DFT results

According to HISS + one-dimensional multiphonon theory with HSE06 coupling, Ga on Mg's site in MgO (space group Fm-3m) (net spin 1 μB at charge 0 and 0 μB at charge -1) (remark: one charge is never the lowest (negative U); near or past the s-wave limit, so it only shows fast capture; such values missed their lab check badly, and real capture can be far faster) has a direct NMP electron capture cross section, 300 K, charge state 0 of 2.2e-13 cm². At the HISS + one-dimensional multiphonon theory with HSE06 coupling level, Ta on Hf's site next to interstitial H in monoclinic HfO2 (space group P21/c) (net spin 0 μB at charge 0 and 1 μB at charge -1) (remark: from an extrapolated curve; near or past the s-wave limit, so it only shows fast capture; such values missed their lab check badly, and real capture can be far faster) shows a direct NMP electron capture cross section, 300 K, charge state 0 of 2.8e-14 cm². According to DD-r²SCAN + one-dimensional multiphonon theory with HSE06 coupling, the V_O defect in θ-aluminum oxide (O site, CN = 3 (Al), d_avg = 1.79 Å, M = 1 μB (q = +1), 0 μB (q = 0), metastable at q = +1) (remark: one charge is never the lowest (negative U); such values missed their lab check badly, and real capture can be far faster) has a direct MPE hole capture cross section at 300 K (initial charge 0) of 9.3e-23 cm². According to HISS + one-dimensional multiphonon theory with HSE06 coupling, Al on Si's site next to Si on N's site in β-Si3N4 (space group P63/m) (on the N site with 3 Si neighbours at a mean 1.73 Å, net spin 0 μB at charge 0 and 1 μB at charge -1, in a metastable form at charge -1) (remark: one charge is never the lowest (negative U); the pair isn't bound at some charges; near or past the s-wave limit, so it only shows fast capture; such values missed their lab check badly, and real capture can be far faster) has a direct NMP electron capture cross section, 300 K, charge state 0 of 3.8e-14 cm².